## In2GaAs3 (P3m1)
PBEsol results
atomic volume: 26.4 Å³/atom

## sulvanite Cu3NbS4
MACE-MPA-0+D3(BJ) (machine-learned potential) results
enthalpy of formation: -0.59 eV atom⁻¹

## Cs2TlBiBr6 (Fm-3m, #225)
PBE results
m_h* (harmonic average over directions): 0.185 mₑ

## ordered ZnGa0.5In1.5O4 (R-3m, #166), biaxial ε_∥ = -2.4%, (0001) plane
PBEsol results
calculated minimum vertical band gap: 1.590 eV

## AlBN2 (Pmm2, #25)
LDA results
calculated E_g: 2.67 eV

## Mg2Ag3VO6 (Fddd)
r2SCAN results
maximum spin magnetic moment on a single atom: 0.000 μB

## Cu2NiSn (Amm2, #38), biaxial ε_∥ = +2%, (001) plane
WC results
density of states N(E) averaged over approximately E_F ± 0.2 eV: 0.436 states/eV per atom

## rutile TaO2 (P42/mnm), +1.5% shear strain between [001] and [100]
PBEsol results
density of states N(E) averaged over approximately E_F ± 0.2 eV: 0.396 states/eV per atom
strain energy: 0.842 meV/atom
shear stress: 1.531 GPa

## GeBiInTe4 (I-4m2, #119)
revPBE results
density of states N(E) averaged over approximately E_F ± 0.2 eV: 0.356 states/eV per atom

## WSe2, 2D sheet
PBEsol results
in-plane ⟨Y_2D⟩: 121.1 N/m

## Sr2ZrSnO6 (Amm2)
PBEsol results
atomic volume: 13.7 Å³/atom

## NbMoN2 (P3m1, #156)
AM05 results
remark: doubtful: it includes the strain energy of another functional's geometry
enthalpy of formation: -1.04 eV atom⁻¹